- InIrY4 in #216: PBEsol formation enthalpy -0.59 eV per atom
- AlAsGaSb in #25: r2SCAN+D3(BJ)-ATM formation enthalpy -0.36 eV per atom
- N5Ta4 in #87: r2SCAN+SOC DOS near E_F (about ±0.4 eV) 0.178 states/eV per atom
- AsBaPd(11-20) in #187, t_film = 10.8 Å: r2SCAN mean NN distance 2.750 angstrom, separation of the film's two opposite outermost atomic planes 8.817 angstrom, minimum atomic pair distance r_min 2.422 angstrom
- Mg3Y3PtSi2 in P-62m: HISS+SOC theoretical electronic band gap 0.00 eV
- MoPt5V4(110) in #123, t_film = 5.7 Å: PBEsol γ_surf 2.97 J m-2
- CrPt in #123: HSE06 magnetization M 1.55 μ_B/atom
- GeLaNNi2 in #15, neutral vacant Ge site, vs. pure elements, 30 atoms/cell: PET-OMat-S (machine-learned potential) formation energy 2.53 eV
- B4GaGeMn10 in #97: PBEsol formation enthalpy -0.33 eV per atom
- galena (PbS) in Fm-3m, Ir substituting for Pb, 6.25% Ir: HSE06 (remark: doubtful) net spin magnetization integrated over the cell 1 Bohr magnetons, largest atomic spin magnetic moment 0.329 Bohr magnetons
- Ag3C4CuN4O4 in #2: TM (remark: doubtful: it includes the strain energy of another functional's geometry) ΔE_mix vs. Cmcm AgNCO and Cmcm CuNCO -0.489 meV/atom
- Co2AgAl3 in P4/mmm, (110) surface, 8.0 Å film: PBEsol γ_surf 1.88 J m-2
- Sc8CoAu5Cu2 in I4/mmm: PET-OMat-S (machine-learned potential) arithmetic mean of the Voigt and Reuss shear moduli 30.93 GPa, isotropic Young's modulus in the Voigt–Reuss–Hill (VRH) scheme 83.87 GPa, Γ-point frequency of the computational cell's topmost phonon branch 250.1 cm^-1, ΔE_mix vs. P4/mmm Sc4Au3Cu and P4/mmm Sc4Co3Cu 13.88 meV/atom, isotropic Poisson ratio (VRH) 0.356, longitudinal wave velocity of the polycrystalline aggregate 4.022 km s⁻¹
- CaCoO in #131: HSE06 (remark: doubtful: the run may have ended in a false, metastable or unconverged electronic or spin state) theoretical electronic band gap 0.00 eV
- In2MgS2Te2 in #5: r2SCAN+D4 (remark: doubtful: it includes the strain energy of another functional's geometry) formation enthalpy -0.82 eV per atom
- MnO8Rh2Te in #10, neutral Mn-on-Rh antisite, vs. pure elements, 24 atoms/cell: PBEsol (remark: doubtful) formation energy -2.56 eV